## Cs2SnGeBr4Cl2 (Pmmm)
PET-OMat-S (machine-learned potential) results
remark: doubtful: the cell and its end members may not have kept one structure
mixing enthalpy with respect to P4/mmm Cs2SnGeBr6 and P4/mmm Cs2SnGeCl6: 8.136 meV/atom